{"formula": "LaPdSbO6", "sg": "P312", "xc": "r²SCAN", "root-mean-square displacement of La along one axis at 0 K [angstrom]": 0.035, "root-mean-square displacement of Pd along one axis at 0 K [angstrom]": 0.030, "root-mean-square displacement of Sb along one axis at 0 K [angstrom]": 0.030, "root-mean-square displacement of O along one axis at 0 K [angstrom]": 0.056}
{"formula": "K2NaCuF6", "sg": "Fm-3m", "xc": "r²SCAN", "root-mean-square displacement of K along one axis at 0 K [angstrom]": 0.063, "root-mean-square displacement of Na along one axis at 0 K [angstrom]": 0.058, "root-mean-square displacement of Cu along one axis at 0 K [angstrom]": 0.038, "root-mean-square displacement of F along one axis at 0 K [angstrom]": 0.073}
{"formula": "Co3Pt5", "sg": "Cmmm", "xc": "r²SCAN", "root-mean-square displacement of Co along one axis at 0 K [angstrom]": 0.042, "root-mean-square displacement of Pt along one axis at 0 K [angstrom]": 0.028}
{"formula": "SmZrF7", "sg": "P21", "xc": "r²SCAN", "root-mean-square displacement of Sm along one axis at 0 K [angstrom]": 0.032, "root-mean-square displacement of Zr along one axis at 0 K [angstrom]": 0.035, "root-mean-square displacement of F along one axis at 0 K [angstrom]": 0.072}
{"formula": "monoclinic In2CaBa2As4", "sg": "C2/m", "xc": "r²SCAN+rVV10", "root-mean-square displacement of Ba along one axis at 0 K [angstrom]": 0.042, "root-mean-square displacement of Ca along one axis at 0 K [angstrom]": 0.054, "root-mean-square displacement of In along one axis at 0 K [angstrom]": 0.041, "root-mean-square displacement of As along one axis at 0 K [angstrom]": 0.045}
{"formula": "monoclinic Mn3Ni2O8", "sg": "C2/m", "xc": "r²SCAN+U", "root-mean-square displacement of Ni along one axis at 0 K [angstrom]": 0.039, "root-mean-square displacement of Mn along one axis at 0 K [angstrom]": 0.034, "root-mean-square displacement of O along one axis at 0 K [angstrom]": 0.050}
{"formula": "orthorhombic Nb2TiUO10", "sg": "Fddd", "xc": "r²SCAN", "root-mean-square displacement of U along one axis at 0 K [angstrom]": 0.031, "root-mean-square displacement of Ti along one axis at 0 K [angstrom]": 0.041, "root-mean-square displacement of Nb along one axis at 0 K [angstrom]": 0.033, "root-mean-square displacement of O along one axis at 0 K [angstrom]": 0.063}
{"formula": "LiBaF3", "sg": "Pm-3m", "xc": "r²SCAN", "root-mean-square displacement of Li along one axis at 0 K [angstrom]": 0.081, "root-mean-square displacement of Ba along one axis at 0 K [angstrom]": 0.037, "root-mean-square displacement of F along one axis at 0 K [angstrom]": 0.065}
{"formula": "β-Si3N4", "sg": "P63/m", "xc": "r²SCAN", "root-mean-square displacement of Si along one axis at 0 K [angstrom]": 0.038, "root-mean-square displacement of N along one axis at 0 K [angstrom]": 0.048}
{"formula": "Li2WO3(TeO3)", "sg": "P21/c", "xc": "r²SCAN", "root-mean-square displacement of Li along one axis at 0 K [angstrom]": 0.088, "root-mean-square displacement of W along one axis at 0 K [angstrom]": 0.030, "root-mean-square displacement of Te along one axis at 0 K [angstrom]": 0.034, "root-mean-square displacement of O along one axis at 0 K [angstrom]": 0.060}
{"formula": "hexagonal zinc metatitanate", "xc": "r²SCAN", "root-mean-square displacement of Zn along one axis at 0 K [angstrom]": 0.042, "root-mean-square displacement of Ti along one axis at 0 K [angstrom]": 0.039, "root-mean-square displacement of O along one axis at 0 K [angstrom]": 0.054}
{"formula": "tetragonal La2NHTe", "sg": "I-4m2", "xc": "r²SCAN", "root-mean-square displacement of La along one axis at 0 K [angstrom]": 0.035, "root-mean-square displacement of N along one axis at 0 K [angstrom]": 0.060, "root-mean-square displacement of H along one axis at 0 K [angstrom]": 0.135, "root-mean-square displacement of Te along one axis at 0 K [angstrom]": 0.040}
{"formula": "rhombohedral ordered Ba0.5Sr0.5F", "sg": "R-3m", "xc": "r²SCAN", "root-mean-square displacement of Ba along one axis at 0 K [angstrom]": 0.041, "root-mean-square displacement of Sr along one axis at 0 K [angstrom]": 0.048, "root-mean-square displacement of F along one axis at 0 K [angstrom]": 0.070}
{"formula": "YBiS3", "sg": "P21/m", "xc": "r²SCAN+rVV10", "root-mean-square displacement of Y along one axis at 0 K [angstrom]": 0.042, "root-mean-square displacement of Bi along one axis at 0 K [angstrom]": 0.036, "root-mean-square displacement of S along one axis at 0 K [angstrom]": 0.053}
{"formula": "orthorhombic RhCa2BaO5", "sg": "Immm", "xc": "r²SCAN", "root-mean-square displacement of Ba along one axis at 0 K [angstrom]": 0.037, "root-mean-square displacement of Ca along one axis at 0 K [angstrom]": 0.045, "root-mean-square displacement of Rh along one axis at 0 K [angstrom]": 0.029, "root-mean-square displacement of O along one axis at 0 K [angstrom]": 0.060}
{"formula": "orthorhombic PtPd2ZnO6", "sg": "Cmmm", "xc": "r²SCAN", "root-mean-square displacement of Zn along one axis at 0 K [angstrom]": 0.047, "root-mean-square displacement of Pd along one axis at 0 K [angstrom]": 0.029, "root-mean-square displacement of Pt along one axis at 0 K [angstrom]": 0.026, "root-mean-square displacement of O along one axis at 0 K [angstrom]": 0.051}